When rhombohedral ordered Sc0.5In0.5N (space group #166) is calculated with PBEsol, the static dielectric constant κ is 42.6.
We ran SCAN on HfCoPtSi2 (space group Cmme) (on the lattice of HfCoNiSi2) and found that its electronic density of states near the Fermi level (within about 0.2 eV) is 0.394 states/eV per atom.
When tetragonal TlGaSeTe (space group #99) is calculated with LDA, the electronic density of states near the Fermi level (within about 0.2 eV) is 0.428 states/eV per atom and the average band velocity magnitude at E_F is 6.270 10⁵ m/s.
When rhombohedral BeTiCTe (space group #160) is calculated with PBEsol, the electronic density of states near the Fermi level (within about 0.2 eV) is 0.678 states/eV per atom and the average band velocity magnitude at E_F is 3.277 10⁵ m/s.
We ran r2SCAN on monoclinic Sr4Fe9O17 (space group #5) and found that its maximum local spin moment is 4.070 μ_B.
When hexagonal MgSc7 (space group #187) (biaxially strained by +1.2% in the (0001) plane) is calculated with LDA, the electronic density of states near the Fermi level (within about 0.2 eV) is 1.887 states/eV per atom, the E_strained − E_unstrained is 2.266 meV atom⁻¹ and the average of the two in-plane principal stresses (tension taken as positive) is 1.439 GPa.
We ran r2SCAN on monoclinic K2Fe2O3F2 (space group #12) and found that its maximum local spin moment is 3.940 μ_B.
When tetragonal Ti2CrC2N (space group #107) is calculated with PBEsol, the volume is 9.2 Å³/atom.